1. cubic Y2O3, Hf replacing Y (Hf_Y), -1 charge state, on the yttrium site with 6 oxygen neighbors between 2.25 and 2.33 Å: r²SCAN (remark: such values missed their lab check, which had only other elements) Y 3d ΔBE (initial state, defective minus perfect crystal, 2-atom average at 3.8 Å from the defect center) -0.20 eV, initial-state Y 3d BE shift vs. pristine bulk (one atom, 4.4 Å from defect center) -0.33 eV